First-principles data

Within r2SCAN, Ni2RuAl2Te (space group P4/nmm) is found to have an enthalpy of formation of -0.49 eV/atom. Within r²SCAN+rVV10, Th2CBi2 (space group R-3m, no. 166) is found to have an enthalpy of formation of -0.35 eV/atom. InAsSe3 (space group R3m, no. 160) was studied in r²SCAN+rVV10, where its enthalpy of formation equals -0.38 eV/atom. K3BiS4 (space group I-43m) was studied in r²SCAN+rVV10, where its enthalpy of formation equals -0.94 eV/atom. CrO5P (space group P4/n, no. 85) was studied in r2SCAN, where its enthalpy of formation equals -2.10 eV/atom. Within r²SCAN+rVV10, Na4B3H12Br (space group I-42m, no. 121) is found to have an enthalpy of formation of -0.53 eV/atom. Within r2SCAN, IrLaRb3O6 (space group R-3c, no. 167) is found to have an enthalpy of formation of -1.85 eV/atom. Within r2SCAN, Co2IrGe3As3 (space group Pc) is found to have an enthalpy of formation of -0.19 eV/atom. Within r2SCAN, In10Nb3Ti (space group Amm2, no. 38) is found to have an enthalpy of formation of -0.17 eV/atom. tungsten difluoride dioxide (WO2F2) (space group P-1, no. 2) was studied in r²SCAN+rVV10, where its enthalpy of formation equals -2.60 eV/atom. Within HSE06, Zn2Cu3RhCa6As6 (space group P-62m, no. 189) is found to have an enthalpy of formation of -0.91 eV/atom. Within r2SCAN, MoHf (space group Pm-3m, no. 221) is found to have an enthalpy of formation of 0.06 eV/atom. Rh3InSnS2 (space group R-3m) (no spin) was studied in HSE06, where its enthalpy of formation equals -0.75 eV/atom. Within r²SCAN+rVV10, OsPd2Te6 (space group P-31m, no. 162) is found to have an enthalpy of formation of -0.21 eV/atom. W11TaTi8N20 (space group Pm, no. 6) was studied in r2SCAN, where its enthalpy of formation equals -1.08 eV/atom. Bi2Sn4Cu5 (space group P-3m1, no. 164) was studied in r²SCAN+rVV10, where its enthalpy of formation equals 0.04 eV/atom.